First-principles data

SiO2/4H-SiC(11-20), Si atom (bonded to 3 C at 1.89 to 1.95 Å and 1 Si at 2.46 Å; 1.8 Å from the defect's centre; 6.7 Å into the 4H-SiC from the interface) at a C vacancy (charge -2; 6.9 Å into the 4H-SiC from the interface) in a stack by PBEsol ΔSCF on HSE06 geometries (remark: atoms' shifts narrowly missed their lab check; one small model of the interface; the frozen core made Si's shifts 12% too large in test molecules) -> core-level Si 2p binding-energy shift (relative to the mean line inside the 4H-SiC without the defect) -1.61 eV, initial-state part of the Si 2p shift (relative to the mean line inside the 4H-SiC without the defect) -1.25 eV, final-state (screening) part of the Si 2p shift (relative to the mean line inside the 4H-SiC without the defect) -0.36 eV
4H-carborundum, vanadium at the silicon position neighboring a carbon self-interstitial, 4H polytype, charge +3, on the Si site with 4 C at 1.88 to 1.89 Å, atom: Si with 4 C at 1.83 to 2.31 Å and 1 V at 2.55 Å, 2.6 Å from the defect by r2SCAN ΔSCF (remark: such values missed their lab check; the frozen core may make Si's shifts 10 to 20% too large) -> core-level Si 2p binding-energy shift (relative to the same site in the perfect crystal) 1.89 eV, core-level Si 2p binding-energy shift (relative to the mean over Si's sites in the perfect crystal) 1.91 eV, initial-state part of the Si 2p shift (relative to the same site in the perfect crystal) 2.07 eV, final-state (screening) part of the Si 2p shift (relative to the same site in the perfect crystal) -0.18 eV
SiO2/Si0.75Ge0.25(001) stack with the Si0.75Ge0.25 coherently strained to silicon, Si atom (bonded to 4 O at 1.61 to 1.63 Å; 5.2 Å from the defect's centre; 1.4 Å into the amorphous SiO2 from the interface) at interstitial H (charge 0; spin moment 1 μB; 0.9 Å into the amorphous SiO2 from the interface) in a stack by r2SCAN ΔSCF on HSE06 geometries (remark: atoms' shifts narrowly missed their lab check; one small model of the interface; the alloy is an ordered stand-in; the mean of any spin-split line; the frozen core made Si's shifts 12% too large in test molecules; includes this model's interface dipole) -> core-level Si 2p binding-energy shift (relative to the mean line inside the Si0.75Ge0.25 without the defect) 3.81 eV
SiO2 film on the Si(001) substrate in model 4, Si atom (bonded to 4 O at 1.53 to 1.69 Å; 1.5 Å from the defect's centre; 8.0 Å into the amorphous SiO2 from the other interface) at an O dangling bond (backed by one Si) (charge -1; 7.5 Å into the amorphous SiO2 from the interface) in a stack by r2SCAN ΔSCF on HSE06 geometries (remark: atoms' shifts narrowly missed their lab check; one small model of the interface; the frozen core made Si's shifts 12% too large in test molecules) -> core-level Si 2p binding-energy shift (relative to the same atom without the defect) -2.82 eV